At the r²SCAN level, CsRb2PaO4 (space group C2/m) shows a bulk modulus of 30.1 GPa.
At the r²SCAN level, tetragonal La₅Ir₂In intermetallic (space group I4/mcm, No. 140) shows a bulk modulus of 47.0 GPa.
According to r²SCAN+rVV10, Sr2GeS4 (space group P21/m) has a bulk modulus of 40.2 GPa.
At the r²SCAN+rVV10 level, monoclinic Ba₄RhPd intermetallic (space group C2/c, No. 15) shows a bulk modulus of 10.5 GPa.
According to r²SCAN, Ti2CoAs (space group P21/m) has a bulk modulus of 144 GPa.
According to r²SCAN, orthorhombic Ag₃PdF₈ (silver palladium fluoride) (space group C222, No. 21) has a bulk modulus of 21.4 GPa.
At the r²SCAN level, In5S5Cl (space group P21/m) shows a bulk modulus of 36.2 GPa.
According to r²SCAN, SrPt2O4 (space group P-1) has a bulk modulus of 112 GPa.
According to r²SCAN, monoclinic LaNb₃O₉ (lanthanum niobium oxide) (space group C2/m, No. 12) has a bulk modulus of 181 GPa.
According to r²SCAN, trigonal Y₆Ge₃S₁₄ (space group P3, No. 143) has a bulk modulus of 57.1 GPa.
At the r²SCAN level, trigonal Sr₃TiGe₂O₉ (space group P-3m1, No. 164) shows a bulk modulus of 193 GPa.
According to r²SCAN, Sr4Hf3SnO12 (space group P-1) has a bulk modulus of 167 GPa.
According to r²SCAN, monoclinic ErTaO₄ (erbium tantalum oxide) (space group P2/c, No. 13) has a bulk modulus of 155 GPa.
According to r²SCAN, Ta6W5Mn (space group Immm) has a bulk modulus of 197 GPa.
According to r²SCAN, tetragonal Sr₂Rh₄IrSb₃ (strontium rhodium iridium antimonide) (space group P-4m2, No. 115) has a bulk modulus of 113 GPa.
According to r²SCAN+rVV10, triclinic BaSiTe₃ (space group P-1, No. 2) has a bulk modulus of 18.1 GPa.
At the r²SCAN level, Ba2AuIn3 (space group Cm) shows a bulk modulus of 36.0 GPa.
According to r²SCAN, monoclinic La₃Mg₇Zn₄ intermetallic (space group C2/m, No. 12) has a bulk modulus of 46.2 GPa.
At the r²SCAN level, AgPt2O6 (space group P-31m) shows a bulk modulus of 109 GPa.
According to r²SCAN, hexagonal CeRh₆Si₄ (cerium rhodium silicide) (space group P-6m2, No. 187) has a bulk modulus of 216 GPa.
At the r²SCAN+rVV10 level, monoclinic LiGaBr₄ (lithium gallium bromide) (space group P2₁/c, No. 14) shows a bulk modulus of 13.6 GPa.
According to r²SCAN, rhombohedral SrSn₄(PO₄)₆ (space group R-3, No. 148) has a bulk modulus of 65.4 GPa.
At the r²SCAN level, tetragonal YZrSi (yttrium zirconium silicide) (space group P4/nmm, No. 129) shows a bulk modulus of 86.5 GPa.
According to r²SCAN+rVV10, tetragonal ZnIn₂Te₄ (zinc indium telluride) (space group P-42m, No. 111) has a bulk modulus of 34.6 GPa.
According to r²SCAN+rVV10, triclinic SrAsS₃ (space group P1, No. 1) has a bulk modulus of 22.8 GPa.
At the r²SCAN level, monoclinic ordered Sn₀.₅Ge₀.₅PO₄ (space group C2/m, No. 12) shows a bulk modulus of 73.6 GPa.
At the r²SCAN level, monoclinic AsP₃O₉ (space group Cc, No. 9) shows a bulk modulus of 27.5 GPa.
According to r²SCAN, monoclinic Ti₄Mo₃ intermetallic (space group C2/m, No. 12) has a bulk modulus of 166 GPa.
At the r²SCAN level, orthorhombic La₅RhGe₂ (lanthanum rhodium germanide) (space group Pbam, No. 55) shows a bulk modulus of 48.9 GPa.
According to r²SCAN+rVV10, cubic BaTe (barium telluride) (space group Pm-3m, No. 221) has a bulk modulus of 36.4 GPa. Measurements on BaTe (Pm-3m) find a bulk modulus of 27.5 GPa (8-coordinate, high-pressure phase).
According to r²SCAN, Mo2Co3Si (space group P63/mmc) has a bulk modulus of 193 GPa.
At the r²SCAN level, tetragonal ScCoBN (space group P4/nmm, No. 129) shows a bulk modulus of 227 GPa.